DFT results

We ran ωB97X-D3(BJ) on gaseous GeHF3⁺ (doublet, cation of: trifluorogermane) and found that its energy of zero-point vibrations is 0.289 eV, its minimum harmonic frequency ω_min is 214 cm^-1 and its maximum harmonic vibrational wavenumber is 930 cm^-1.
We ran ωB97X-D3(BJ) on gaseous Ge(OH)(dmap)⁺ (doublet, cation of: (1-dimethylamino-2-propoxo)(hydroxo)germanium) and found that its energy of zero-point vibrations is 5.142 eV.
When gaseous HfMeF⁻ (doublet, anion of: fluoro(methyl)hafnium) is calculated with ωB97X-D3(BJ), the energy of zero-point vibrations is 0.917 eV, the minimum harmonic frequency ω_min is 79 cm^-1 and the maximum harmonic vibrational wavenumber is 3096 cm^-1.
When gaseous Ir(PH3) (name: (phosphine)iridium) is calculated with ωB97X-D3(BJ), the energy of zero-point vibrations is 0.745 eV, the minimum harmonic frequency ω_min is 369 cm^-1 and the maximum harmonic vibrational wavenumber is 2475 cm^-1.
When gaseous POF2⁺ (singlet, cation of: difluorooxophosphorus) is calculated with ωB97X-D3(BJ), the energy of zero-point vibrations is 0.299 eV.
When gaseous Zn(OH)(iPr-amd) (name: (N,N'-diisopropylacetamidinato)(hydroxo)zinc) is calculated with ωB97X-D3(BJ), the energy of zero-point vibrations is 7.035 eV.
When gaseous InH2Br⁺ (doublet, cation of: bromodihydridoindium) is calculated with ωB97X-D3(BJ), the energy of zero-point vibrations is 0.353 eV.
We ran ωB97X-D3(BJ) on gaseous SnH3(NHtBu) (name: (tert-butylamido)trihydridotin) and found that its energy of zero-point vibrations is 4.341 eV.
When gaseous GeH2(AsH3)⁺ (doublet, cation of: (arsine)dihydridogermanium) is calculated with ωB97X-D3(BJ), the energy of zero-point vibrations is 1.092 eV, the minimum harmonic frequency ω_min is 114 cm^-1 and the maximum harmonic vibrational wavenumber is 2406 cm^-1.
We ran ωB97X-D3(BJ) on gaseous tBuCOOH⁺ (doublet, cation of: pivalic acid) and found that its energy of zero-point vibrations is 3.919 eV.
We ran ωB97X-D3(BJ) on gaseous SiH(NHtBu)2 (name: bis(tert-butylamido)hydridosilicon) and found that its energy of zero-point vibrations is 7.819 eV.
When gaseous BEt3⁺ (doublet, cation of: triethylborane) is calculated with ωB97X-D3(BJ), the energy of zero-point vibrations is 5.376 eV.
When gaseous AlMe(NMe2)2 (name: bis(dimethylamido)(methyl)aluminium) is calculated with ωB97X-D3(BJ), the energy of zero-point vibrations is 5.491 eV.
When gaseous Ga(iPr)3⁻ (doublet, anion of: triisopropylgallium) is calculated with ωB97X-D3(BJ), the energy of zero-point vibrations is 7.557 eV.
We ran ωB97X-D3(BJ) on gaseous HfOBr (name: bromooxohafnium) and found that its energy of zero-point vibrations is 0.086 eV.
We ran ωB97X-D3(BJ) on gaseous Ru(C2H4)(CO)2⁺ (doublet, cation of: dicarbonyl(ethylene)ruthenium) and found that its energy of zero-point vibrations is 1.934 eV.
When gaseous HfCp(NH2)3⁺ (doublet, cation of: triamido(cyclopentadienyl)hafnium) is calculated with ωB97X-D3(BJ), the energy of zero-point vibrations is 4.331 eV.
When gaseous AlMe(NCO)⁺ (singlet, cation of: (isocyanato)(methyl)aluminium) is calculated with ωB97X-D3(BJ), the energy of zero-point vibrations is 1.366 eV, the minimum harmonic frequency ω_min is 64 cm^-1 and the maximum harmonic vibrational wavenumber is 3162 cm^-1.
We ran ωB97X-D3(BJ) on gaseous Hf(NMe2)3⁺ (singlet, cation of: tris(dimethylamido)hafnium) and found that its energy of zero-point vibrations is 6.748 eV.
When gaseous c-C5F8 (name: octafluorocyclopentene) is calculated with ωB97X-D3(BJ), the energy of zero-point vibrations is 1.490 eV.
We ran ωB97X-D3(BJ) on gaseous CoBr2 (name: cobalt dibromide) and found that its energy of zero-point vibrations is 0.047 eV.
When gaseous SnMe2F⁻ (singlet, anion of: fluorodimethyltin) is calculated with ωB97X-D3(BJ), the energy of zero-point vibrations is 1.938 eV.
We ran ωB97X-D3(BJ) on gaseous PtI3⁻ (singlet, anion of: platinum triiodide) and found that its energy of zero-point vibrations is 0.049 eV.
When gaseous HfBr(NMe2) (name: bromo(dimethylamido)hafnium) is calculated with ωB97X-D3(BJ), the energy of zero-point vibrations is 2.253 eV.